With r²SCAN-D4/SMD//B3LYP-D4 with 12 explicit outer waters, we obtain for the proton-assisted ligand exchange of aqueous [WO2(OH)2(H2O)2] with Cl⁻ ([WO2(OH)2(H2O)2] + Cl⁻ + H⁺ ⇌ [WO2Cl(OH)(H2O)2] + H2O) (remark: not checked against measurements, and ωB97M-V/SMD's mean absolute error on binding constants is 1.8 log units) a log K_eq at 25 °C of -4.2.
Calculations on HCl-modified α-Al2O3(0001) (2.9 molecules/nm² adsorbed on the bare surface) (surface unit cell of 1.37 nm²) with r²SCAN+rVV10 (remark: from a provisional projection) yield a mean H-O ICOHP for added H bonded to 1 O of -9.00 eV and a mean H-O bond order (ICOBI) for added H bonded to 1 O of 0.76.
With r²SCAN+rVV10, we obtain for the 180° polarization domain wall on (11-20) in wurtzite-structure SiC (armchair 180° wall, a-lattice strained biaxially by +2%, ⊥ P_s) a d_mean(Si) inside a domain of 1.908 Å, an average length of the bonds formed by Si at the domain boundary of 1.900 Å and a mean bond length l_av of Si at the top of the barrier to domain-wall motion of 1.894 Å.
Calculations on Fe substituting for In in bixbyite In2O3 (No. 206) (charge 0, spin 5/2, on the In site with 6 O at a mean 2.19 Å, about C2 symmetry, nucleus: In with 6 O at 2.13 to 2.24 Å, 3.82 Å from the atom with the most spin, mean of 2 alike) with HSE06 (remark: the isotropic part lacks core polarization) yield a principal ¹¹⁵In hyperfine coupling constant of smallest magnitude of 1.12 MHz, a ¹¹⁵In A-tensor principal component (middle in magnitude) of 1.29 MHz and a largest-magnitude principal component of the indium-115 hyperfine interaction of 3.17 MHz.
With DD-r²SCAN, we obtain for the B–vacancy pair in diamond cubic Si (No. 227) (minimum-energy configuration at every charge state) a relaxation volume for q = +1, E_F at the VBM of -16.6 Å³, a ΔV_rel (q = +1, E_F = E_C) of -19.3 Å³, a dΔE_f/dε for (001) in-plane biaxial strain (positive in tension), q = +1, ε_F = 0 at the VBM of 130 meV/%, a strain derivative of the defect formation energy for uniaxial stress along [110] (tensile strain positive), charge state +1, E_F at the VBM, minimum over defect orientations of 13 meV/% and an upper limit over orientations of the formation energy vs. tensile strain slope, uniaxial stress along [110], charge +1, Fermi energy at the valence band edge of 109 meV/%.
Calculations on the aqueous oxidation of the Ge-Ge bond of GeH(GeH3)(SiH3)-GeH3 (a cluster model of SiGe) by peracetic acid (3 extra explicit waters, c(etchant) = 1 mol/L, oxidation in one step) with PBE0-D3(BJ)/SMD//B3LYP-D4 (remark: this method missed its lab check) yield a reactant-complex free energy at 25 °C, referenced to the free reactants of 21.0 kJ/mol, a Gibbs energy of the transition state relative to the separated reactants (2 Ge-O bonds form, Ge-Ge breaks and O-O breaks, 25 °C) of 133.3 kJ/mol and a ΔG(separated reactants → product complex) at 25 °C of -306.2 kJ/mol.
With RPBE//rev-vdW-DF2, we obtain for F adatom overlayer on Rh(111) (1.01 nm² surface supercell) a mean reaction energy per adsorbate for forming the adlayer from F2(g), at 13.9 nm⁻² of -1.79 eV and a mean reaction energy per adsorbate for forming the adlayer from F2(g), at 15.9 nm⁻² of -1.61 eV.
With r²SCAN+rVV10, we obtain for Cu single atom on freestanding 1H-MoS2 (monolayer) with a 21.8° tilt grain boundary of 5-7 dislocation cores and S-S bonds (at its adsorption site) a Bader partial charge of copper of 0.35 e, a Hirshfeld magnetic moment of Cu of 0.00 Bohr magnetons, a net magnetic moment (spin) of 1 Bohr magnetons, a distance of closest approach between Cu and S atoms of 2.16 Å and a distance of closest approach between Cu and Mo atoms of 2.60 Å.
With RPBE//rev-vdW-DF2, we obtain for the reaction CH2CH* → CH2C* + H* on Mo/Si-terminated tetragonal MoSi2(110) an activation energy (E_a) relative to the adsorbed reactant state of 0.71 eV.
With ωB97X-D3(BJ), we obtain for gaseous IMe⁺ (doublet, cation of: 1,3-dimethylimidazol-2-ylidene) a ρ_spin per CH group (Hirshfeld) of 0.02 and a Hirshfeld spin population on the C atom not bonded to H of 0.84.
With harmonic transition-state theory on r²SCAN+rVV10//rev-vdW-DF2, we obtain for RuO2* → RuO* + O* on Ru(0001) precovered with 3.9 O/nm² (1.02 nm² surface supercell) (remark: the same calculation in rev-vdW-DF2 missed its lab check on clean surfaces' barriers; the layer rearranges into a higher form than its reference, and a lower one may exist) a log10(k_f/s⁻¹) at 200 °C of 7.1, a log10(k_f/s⁻¹) at 300 °C of 8.1, a log10(k_f/s⁻¹) at 400 °C of 8.8 and a log10 of the reverse rate coefficient in s⁻¹ per surface site at 300 °C, for unit coverages of the reacting species of 9.5.
With TASK, we obtain for an O vacancy with 2 N in place of 2 O beside it near the interface of amorphous Al2O3 on amorphous InGaZnO4 (1.5 Å into the amorphous InGaZnO4 from interface 1) (remark: one site in one model; one charge is only metastable; the glass itself may hold the carrier; the defect moves or rebonds away from this site; the same calculation in HSE06 missed its lab check) a (+4/+3) charge transition level above the VBM of amorphous InGaZnO4 of -0.16 eV.
Calculations on cleavage of the P(OH)–H bond in gas-phase PH(OH) with r²SCAN-D4//ωB97X-D3(BJ) (remark: not checked against measurements) yield a bond cleavage energy at 0 K of 3.06 eV.
With optB88-vdW//rev-vdW-DF2, we obtain for the reaction Ni(CH2CHCH2)(Cp)* → Ni(CH2CHCH2)* + (Cp)* on Ni/Si-terminated NiSi(111) precovered with 13.0 Si per nm² (1.16 nm² cell) (remark: the same calculation in rev-vdW-DF2 missed its lab check on clean surfaces' barriers; DFT didn't follow the whole path) an activation energy (E_a) relative to the adsorbed reactant state of 0.72 eV, a reverse activation energy relative to the separately adsorbed products of 2.82 eV and an E_TS relative to the gas-phase reactant of -0.04 eV.
Calculations on one Ar atom in porous OSG low-k dielectric (SiCOH) with Si:CH3 = 3:2 (represented by Si27C18O45H54) (at the bottleneck in one periodic cell, closest contact 2.83 Å between Ar of the gas and H of the glass, opening centred 2.52 Å from the nearest atom of the undisturbed structure) with rev-vdW-DF2 on r²SCAN+rVV10 geometries (remark: not checked against measurements; the glass is a bond-switching model) yield a percolation barrier for permeation through the glass, measured from the free gas of -0.08 eV and an E_a for diffusion (highest transition state on the easiest route through the glass vs. the most stable site) of 0.11 eV.
Calculations on the reaction Ru(dmbd)(CO)3 → Ru(dmbd)(CO)2* + CO* (Ru(dmbd)(CO)3 = tricarbonyl(2,3-dimethylbutadiene)ruthenium) at a full inhibitor layer of butylphosphonic acid (bound by BuPO3H2 → PC4H10O3* + ½ H2; 5.6 per nm²) on TiN(100) (clean surface) (surface cell area 1.78 nm², p = 10 Pa) with transition-state theory on rev-vdW-DF2//r²SCAN+rVV10 (remark: not checked against measurements; a surface atom is drawn up, over an unknown barrier; from a constrained structure, not a true saddle; its electronic state is in doubt; with estimated vibrations) yield a log10(k/s⁻¹) from the adsorbed state at 250 °C of -95.8.
Calculations on the reaction Al(N(CH3)2)2* + TiI4* → Al(N(CH3)2)2I* + TiI3* on Al-terminated γ-TiAl(110) with rev-vdW-DF2 (remark: this method missed its lab check; an adsorbed state has a lower form, perhaps behind a barrier; the program warned about an electronic state; close to its periodic image, so may depend on the cell's size; a lower minimum lies just before the saddle; the top lies below the separated reactants or products) yield a reaction barrier referenced to the separately adsorbed reactants of -1.32 eV.
Calculations on an O atom (bonded to 3 Ga; 3.10 Å from the defect) at interstitial H (charge +1; as a hydroxyl; nearest metals Ga at 2.4 Å, Ga at 2.5 Å, In at 2.7 Å, Ga at 2.8 Å and Ga at 3.0 Å) in amorphous In-Ga mixed oxide with a molar In-to-Ga ratio of 1:5 with r2SCAN (remark: such values missed their lab check; a learned potential made the glass) yield a ¹⁷O quadrupolar coupling constant C_Q of 5.94 MHz and an EFG asymmetry parameter η of 0.42.
Calculations on the band of the rock of CH3 bonded to O (4 modes per cell) at the reacting site after the step O-H* + Si(nPr)(OMe)3 → O-Si(nPr)(OMe)2* + MeOH on hydroxylated (101) face of α-cristobalite SiO2 with 4.9 OH nm⁻² present as single silanols (1.6 nm² supercell) with r²SCAN+rVV10 (remark: such values missed their lab check in r2SCAN+rVV10; the product may have lower forms) yield an intensity-weighted mean harmonic frequency of 1204 cm⁻¹ and a harmonic band position after H → D exchange of 932 cm⁻¹.
With transition-state theory on optB88-vdW//r²SCAN+rVV10, we obtain for RuO4 adsorbed on a full inhibitor layer of ethanethiol (bound by EtSH → C2H5S* + ½ H2; 6.1 per nm²) on clean (111) facet of Cu (surface cell area 1.48 nm², p = 10 Pa) (remark: not checked against measurements; each molecule is taken to wait as the bound ion; the adsorbed precursor is ionized, so this holds only at about one per cell; with estimated vibrations) a common logarithm of the fraction of sites occupied by the intact molecule at equilibrium at 250 °C, disregarding reactions of -2.6.
Calculations on Tc substituting for Hf in monoclinic HfO2 (No. 14) (M_tot = 3 μ_B at q = 0, M_tot = 2 μ_B at q = -1) with DD-r²SCAN yield a mass-weighted structural difference ΔQ = (Σ m_i ΔR_i²)^½ between charge states 0 and -1 of 1.45 amu^½ Å and a ΔR_max between charge states 0 and -1 of 0.13 Å.
Calculations on C on Al's site in zinc-blende AlAs (F-43m) (charge +1, no free-carrier scattering) with HSE06 (partly with r²SCAN force constants) + T-matrix and Boltzmann transport (remark: the same calculation in r2SCAN missed its lab check on dopants that give free carriers; the defect's scattering is probably a little low) yield a κ_lat(300 K) at a defect concentration of 1×10¹⁷ cm⁻³ of 99.9 W m-1 K-1, a lattice component of the thermal conductivity at 300 K with 1 × 10¹⁸ defects per cm³ of 97.9 W m-1 K-1, a lattice thermal conductivity (LTC) with 1 × 10^19 defects/cm^3 at T = 300 K of 84.0 W m-1 K-1, a 300 K lattice thermal conductivity at a defect density of 1E20 cm-3 of 48.5 W m-1 K-1 and a lattice thermal conductivity κ_L (300 K, 1e21 defects/cm³) of 21.1 W m-1 K-1.
Calculations on interstitial H near the Si(001)/Si3N4 interface (depth 7.2 Å in Si (interface 1), bonded to 2 Si in charge state +1 and to 1 Si in charge state -1) with HSE06 (remark: one site in one model; a metastable level; this method missed its lab check; includes rebonding) yield a vertical trap level E_T − E_V(Si) for charge -1 → 0 of 0.34 eV, an E(q = 0, geometry of q = -1) − E(q = 0, relaxed geometry) of 0.33 eV and a mass-weighted atomic displacement on charge capture or emission, ΔQ (0/-1) of 5.0 amu^½ Å.
Calculations on MoO(OH)Cl2 on the (111) surface of molybdenum with optB88-vdW//rev-vdW-DF2 (remark: the same calculation in rev-vdW-DF2 missed its lab check; some starts fell apart, so it may be short-lived) yield a reaction energy to form it from solid molybdenum and gaseous HCl, H2O and H2 of -6.89 eV.
Calculations on the reaction IrCp(CO)2* + O* → IrCp(CO)* + CO2* on Ir(211) with r²SCAN+rVV10//rev-vdW-DF2 (remark: the same calculation in rev-vdW-DF2 missed its lab check; a pose with a barely broken bond is lower; a lower path, on which other bonds change too, may exist; only an estimate, as no saddle converged) yield a reaction barrier referenced to the separately adsorbed reactants of 1.96 eV.
Calculations on Ge substituting for B in c-BN (defect charge of +1) with r2SCAN yield a Ge displacement from the ideal lattice site of 0.00 Å.
With harmonic transition-state theory on optB88-vdW//rev-vdW-DF2, we obtain for the cleavage of adsorbed SiBr3Cl into adsorbed SiBr3 and one Cl adatom on the Si-terminated (021) face of TiSi2 in the C49 structure (lattice constants ordered a < c < b) (remark: the same calculation in rev-vdW-DF2 missed its lab check on barriers) a log10(k_f/s⁻¹) at 200 °C of 6.7, a log10(k_f/s⁻¹) at 300 °C of 7.8, a log10(k_f/s⁻¹) at 400 °C of 8.5, a log10 of the reverse rate coefficient in s⁻¹ per surface site at 300 °C, for unit coverages of the reacting species of -2.8 and a log10 of the probability of reaction per surface impingement from the gas at 300 °C of -4.8.
With B2GP-PLYP-D3(BJ)//ωB97X-D3(BJ), we obtain for the gas-phase dissociative electron attachment e⁻ + AlOBr → AlO + Br⁻ (remark: not checked against measurements) a thermodynamic threshold energy at 0 K of 0.63 eV.
Calculations on YCu4In (No. 216) (r2SCAN-relaxed structure) with r²SCAN + Boltzmann transport with a constant mean free path (remark: not checked against measurements; its Fermi surface is small, so slight doping could change this greatly) yield a relative resistivity change in a transverse magnetic field (orbital effect, averaged over three axes, B times mean free path of 100 T nm) of 5.1 %, a relative resistivity change in a transverse magnetic field (orbital effect, averaged over three axes, B times mean free path of 1000 T nm) of 280 %, an orbital Δρ_∥/ρ_0 averaged over three axes at Bℓ = 100 T·nm of 0.26 % and an orbital Δρ_∥/ρ_0 averaged over three axes at Bℓ = 1000 T·nm of 2.8 %.
With PBEsol, we obtain for Co (No. 194) (compression ∥ [0001], all other σ_ij = 0) a total magnetization per 2-atom cell at 10% strain in compression of 2.87 Bohr magnetons, a total magnetization per 2-atom cell at 12% strain in compression of 2.67 Bohr magnetons, a total magnetization per 2-atom cell at 14% strain in compression of 2.52 Bohr magnetons, a total magnetization per 2-atom cell at 16% strain in compression of 2.46 Bohr magnetons, a total magnetization per 2-atom cell at 17% strain in compression of 2.47 Bohr magnetons and a total magnetization per 2-atom cell at 18% strain in compression of 2.56 Bohr magnetons.
Calculations on As on S's site in free-standing monolayer 1T-SnS2 with r²SCAN+rVV10+SOC (remark: such values missed their lab check) yield a transition level (−/+) above E_v of 0.93 eV, a transition level (−/+) below E_c of 1.03 eV and a Fermi-level position of the +1/-1 charge-state transition, with the vacuum level as zero of -6.18 eV.
With LC-ωPBE-D3(BJ)/SMD//B3LYP-D4, we obtain for the aqueous cleavage of the Si-H bond of Si-H on the dimer of a nine-atom cage cut from Si(100) and capped with H (a cluster model of silicon) by water (associative route in pure H₂O, 3 explicit waters in addition to the reactants) (remark: this method missed its lab check; in ωB97M-V/SMD it lies below a neighboring minimum, so is no barrier from that side) a G_rel of the 1st TS (Si–O formation with 2-fold H transfer, 25 °C, separated reactants as reference) of 120.1 kJ/mol.